* Na2ScCrSe4 (P2/m), parallel spin alignment: DFT (LDA) theoretical band-gap energy 0.51 eV
* Sc$_{3}$InAl$_{2}$N$_{6}$ (Amm2, no. 38), under uniaxial strain of +1.2% in the [010] direction: hybrid DFT (HSE06) volume 10.7 Å3/atom